Computed values

2H-WS2 [P63/mmc], interstitial Co / r²SCAN+rVV10 with HSE06 band edges / transition level above valence band (+1/0): 0.58 eV / transition level below conduction band (+1/0): 0.99 eV / transition level above valence band (0/-1): 0.89 eV / transition level below conduction band (0/-1): 0.69 eV
tetragonal ordered CdTe0.5Se0.5 [P-4m2], v_Te center / r²SCAN+rVV10 with HSE06 band edges (remark: further charges may be stable) / transition level above valence band (+2/0): 0.73 eV / transition level below conduction band (+2/0): 0.62 eV
rhombohedral InBr3 [R-3], In_i center / DD-RSH-CAM (remark: further charges may be stable) / transition level above valence band (+3/+1): 2.55 eV / transition level below conduction band (+3/+1): 2.54 eV / transition level above valence band (+1/-1): 4.10 eV / transition level below conduction band (+1/-1): 0.99 eV
rhombohedral Pt2KS3 [R-3m], H_i center / DFT-HSE06 / transition level above valence band (+1/0): 0.76 eV / transition level below conduction band (+1/0): 1.35 eV / transition level above valence band (0/-1): 1.58 eV / transition level below conduction band (0/-1): 0.53 eV